DFT results

AsSe2 in C2/m, (310) surface, ending in Se over Se and As, from the bulk band edges by HSE06 -> conduction band minimum below the vacuum level 4.33 eV
C13H8AgF3N2O3S2 in P-1, missing H atom (v_H), site 2i at 0.47 0.64 0.51, in equilibrium with the phases into which the crystal would decompose by r2SCAN+rVV10 with HSE06 band edges -> charge-state +1 formation energy (E_F at the VB maximum) 1.15 eV, charge-state 0 formation energy (E_F at the VB maximum) 1.67 eV, charge-state -1 formation energy (E_F at the VB maximum) 4.01 eV
ordered MgSe0.2S0.8(110) surface in I4/mmm, terminated by Mg5SeS4 over Mg5SeS4 by r2SCAN -> depth of empty surface states below the conduction band minimum 0.13 eV, mean tensile surface stress (τ_11 + τ_22)/2 1.6 N/m
α-ZnP2O6 in C2/c, O vacancy, site 8f at 0.15 0.49 0.46 by r2SCAN with HSE06 band edges (remark: further charges may be stable) -> ZPL position for hole capture by a center of charge -1 5.49 eV, d_FC (hole capture, initial charge state -1) 1.80 eV, average phonon energy for hole capture in charge state -1 63 meV, lower-bound estimate of the Huang–Rhys parameter S for hole trapping in charge state -1 28.5, classical barrier height E_b for nonradiative h⁺ capture at q = -1 1.89 eV, E_em (radiative h⁺ capture, initial charge -1) 3.69 eV
zincblende AlAs, H diffusing interstitially, singly negative by r2SCAN -> 3D migration barrier 1.33 eV
2H-CoAgO2(11-20) surface in P6_3/mmc, terminated by CoAgO2 over CoAgO2 by r2SCAN+U -> outward relaxation of surface Ag atoms relative to the slab center 0.01 Å, outward relaxation of surface O atoms relative to the slab center -0.04 Å, outward relaxation of surface Co atoms relative to the slab center -0.17 Å
NbCoBa4O8(110) surface in Cmmm, terminated by a half layer of Co over BaO by r2SCAN+U -> outward relaxation of surface Co atoms relative to the slab center -0.62 Å
BaMg2P2 in P-3m1 by r2SCAN+rVV10 -> E above hull 0.0 meV per atom, cohesive energy E_c 3.72 eV atom⁻¹, theoretical density 3.31 g/cm^3
AuGdBaSe3(011) surface in Cmcm, terminated by Au over Se, from the bulk band edges by HSE06 -> conduction band minimum below the vacuum level 3.67 eV
Ca2Sb in I4/mmm, missing Ca atom (v_Ca), site 4c at 0 0.5 0, in the growth that favours it most by r2SCAN+rVV10 with HSE06 band edges (remark: further charges may be stable) -> ΔH_f (E_F = E_VBM + E_g/2) 0.92 eV
Ta0.25Sc0.75B2 in P6/mmm, random mixed crystal by r2SCAN -> avg. NN spacing (Ta–B) 2.48 Å, avg. NN spacing (Sc–B) 2.50 Å
TiCoP in Pnma, (001) surface, ending in Co over P by r2SCAN -> mean tensile surface stress (τ_11 + τ_22)/2 2.1 N/m